Q: What does harmonic phonons in HSE06 (as a correction to r²SCAN's) give for copper titanium sulfide (Cu$_{4}$TiS$_{4}$) (I$\bar{4}$2m, No. 121) (element: Cu)?
A: The one-dimensional root-mean-square displacement of copper at 0 K (HSE06) is 0.0523 Å and the one-dimensional root-mean-square displacement of copper at 298 K (HSE06) is 0.120 Å.